[DFT-PBE] hexagonal SiWZr [P-62m, No. 189]: ρ_calc = 9.930 g/cm^3, avg. NN distance r_NN = 2.642 Å, length of lattice vector a = 7.072 Å, lattice constant c = 3.511 Å, average distance between W and its 12 nearest neighbours = 2.901 Å
[DFT-PBEsol] tetragonal Al4AsPSb2 [P-42m, No. 111]: ρ_calc = 3.757 g/cm^3, avg. NN distance r_NN = 2.486 Å, average distance between As and its 4 nearest neighbours = 2.497 Å, average distance between P and its 4 nearest neighbours = 2.428 Å
[DFT-PBE] PdCuGe4 [R-3m]: ρ_calc = 7.043 g/cm^3, avg. NN distance r_NN = 2.571 Å, length of lattice vector a = 4.306 Å, lattice constant c = 20.28 Å, average distance between Ge and its 4 nearest neighbours = 2.604 Å
[DFT-PBEsol] Hf2TaGe4Si2 [C222]: ρ_calc = 10.04 g/cm^3, avg. NN distance r_NN = 2.656 Å, length of lattice vector a = 4.957 Å, unit cell dimension b = 8.597 Å, lattice constant c = 6.864 Å, average distance between Ta and its 10 nearest neighbours = 2.792 Å
[DFT (LDA)] orthorhombic Ge3Pd5Pt [Amm2, No. 38]: ρ_calc = 12.04 g/cm^3, avg. NN distance r_NN = 2.495 Å, length of lattice vector a = 3.406 Å, unit cell dimension b = 11.48 Å, lattice constant c = 6.665 Å, average distance between Pd and its 4 nearest neighbours = 2.540 Å
[DFT-PBE] Ba3SrF4Cl4 [I4mm]: ρ_calc = 4.298 g/cm^3, avg. NN distance r_NN = 2.790 Å, length of lattice vector a = 6.182 Å, lattice constant c = 14.51 Å, average distance between Sr and its 4 nearest neighbours = 2.522 Å, average distance between Ba and its 4 nearest neighbours = 2.673 Å
[r2SCAN+D3(BJ)] monoclinic Mo2S3Se4TeW2 [Pm, No. 6]: ρ_calc = 7.556 g/cm^3, avg. NN distance r_NN = 2.468 Å, length of lattice vector a = 5.662 Å, unit cell dimension b = 3.278 Å, lattice constant c = 13.02 Å, angle β between the conventional lattice vectors a and c = 90.16 °
[DFT-PBE] monoclinic MgPb3Se3SnTe2 [Cm, No. 8]: ρ_calc = 6.883 g/cm^3, avg. NN distance r_NN = 2.921 Å, length of lattice vector a = 13.79 Å, unit cell dimension b = 6.295 Å, lattice constant c = 9.813 Å, angle β between the conventional lattice vectors a and c = 134.6 °
[DFT-PBEsol] tetragonal Cd2MgTe4Zn [P-42m, No. 111]: ρ_calc = 5.331 g/cm^3, avg. NN distance r_NN = 2.699 Å, average distance between Zn and its 4 nearest neighbours = 2.644 Å, average distance between Mg and its 4 nearest neighbours = 2.779 Å
[rev-vdW-DF2] tetragonal CSe2Ti2 [I4/mmm, No. 139]: ρ_calc = 4.559 g/cm^3, avg. NN distance r_NN = 2.292 Å, average distance between Se and its 4 nearest neighbours = 2.656 Å
[DFT-PBE] monoclinic Al2As5Ga2In4Sb3 [Cm, No. 8]: ρ_calc = 4.991 g/cm^3, avg. NN distance r_NN = 2.583 Å, length of lattice vector a = 28.49 Å, unit cell dimension b = 4.342 Å, lattice constant c = 7.522 Å, angle β between the conventional lattice vectors a and c = 95.11 °
[DFT-PBEsol] monoclinic AlGaIn2N8Sc4 [Cm, No. 8]: ρ_calc = 5.845 g/cm^3, avg. NN distance r_NN = 2.177 Å, length of lattice vector a = 20.42 Å, unit cell dimension b = 3.154 Å, lattice constant c = 5.475 Å, angle β between the conventional lattice vectors a and c = 94.91 °
[DFT-PBEsol] monoclinic Al5Co4Nb3 [Pm, No. 6]: ρ_calc = 6.561 g/cm^3, avg. NN distance r_NN = 2.585 Å, length of lattice vector a = 5.362 Å, unit cell dimension b = 3.774 Å, lattice constant c = 8.552 Å, angle β between the conventional lattice vectors a and c = 108.3 °
[DFT-PBEsol] trigonal Al5As6Ga [P31m, No. 157]: ρ_calc = 3.941 g/cm^3, avg. NN distance r_NN = 2.459 Å, length of lattice vector a = 6.947 Å, lattice constant c = 6.595 Å, average distance between Ga and its 4 nearest neighbours = 2.467 Å, average distance between Al and its 4 nearest neighbours = 2.461 Å
[DFT-PBEsol] orthorhombic Pb5S4Se2Sn [Cmmm, No. 65]: ρ_calc = 7.604 g/cm^3, avg. NN distance r_NN = 2.931 Å, length of lattice vector a = 5.948 Å, unit cell dimension b = 17.79 Å, lattice constant c = 5.947 Å, average distance between Pb and its 6 nearest neighbours = 2.978 Å
[DFT-PBE] tetragonal Al3Ga3In2N8 [P-4, No. 81]: ρ_calc = 5.333 g/cm^3, avg. NN distance r_NN = 1.960 Å, length of lattice vector a = 4.616 Å, lattice constant c = 9.234 Å, average distance between In and its 4 nearest neighbours = 2.135 Å, average distance between Al and its 4 nearest neighbours = 1.921 Å
[DFT-PBE] tetragonal Br2Cs5O2Rb [I4/mmm, No. 139]: ρ_calc = 3.929 g/cm^3, avg. NN distance r_NN = 3.134 Å, length of lattice vector a = 8.338 Å, lattice constant c = 11.45 Å, average distance between Rb and its 2 nearest neighbours = 2.802 Å, average distance between Cs and its 2 nearest neighbours = 2.944 Å
[DFT-PBEsol] orthorhombic GaIn4P2Sb3 [Imm2, No. 44]: ρ_calc = 5.422 g/cm^3, avg. NN distance r_NN = 2.565 Å, length of lattice vector a = 4.367 Å, unit cell dimension b = 21.76 Å, lattice constant c = 6.164 Å, average distance between P and its 4 nearest neighbours = 2.531 Å
[DFT-PBEsol] SrCaOsH6 [F-43m]: ρ_calc = 5.395 g/cm^3, avg. NN distance r_NN = 1.918 Å, length of lattice vector a = 7.361 Å, average distance between Sr and its 12 nearest neighbours = 2.605 Å, average distance between Ca and its 12 nearest neighbours = 2.605 Å
[DFT-PBEsol] CsCl-type CaHg [Pm-3m, No. 221]: ρ_calc = 7.742 g/cm^3, avg. NN distance r_NN = 3.225 Å, average distance between Ca and its 8 nearest neighbours = 3.225 Å
[DFT-PBE] triclinic AgBi2NaP4Se12 [P1, No. 1]: ρ_calc = 4.776 g/cm^3, avg. NN distance r_NN = 2.341 Å, length of lattice vector a = 7.100 Å, unit cell dimension b = 7.713 Å, lattice constant c = 10.30 Å, average distance between Na and its 6 nearest neighbours = 3.250 Å
[DFT-r2SCAN] monoclinic C2Hf3N4Zr3 [Pm, No. 6]: ρ_calc = 10.16 g/cm^3, avg. NN distance r_NN = 2.273 Å, length of lattice vector a = 5.632 Å, unit cell dimension b = 3.248 Å, lattice constant c = 7.948 Å, angle β between the conventional lattice vectors a and c = 90.03 °
[DFT-r2SCAN] Y3LuNi4Sb4 [P-43m]: ρ_calc = 7.709 g/cm^3, avg. NN distance r_NN = 2.721 Å, length of lattice vector a = 6.305 Å, average distance between Lu and its 4 nearest neighbours = 2.703 Å, average distance between Y and its 4 nearest neighbours = 2.739 Å
[DFT-PBEsol] monoclinic Ag2AuCa3PSb2 [Pm, No. 6]: ρ_calc = 6.757 g/cm^3, avg. NN distance r_NN = 2.793 Å, length of lattice vector a = 7.231 Å, unit cell dimension b = 4.363 Å, lattice constant c = 7.249 Å, angle β between the conventional lattice vectors a and c = 119.8 °